{"formula": "WNi₆Ag", "sg": "#123", "xc": "DFT-r2SCAN", "magnetization M [μB per atom]": 0.00}
{"formula": "LaHfAu₂Ga₂", "sg": "#187", "xc": "DFT-r2SCAN", "magnetization M [μB per atom]": 0.12}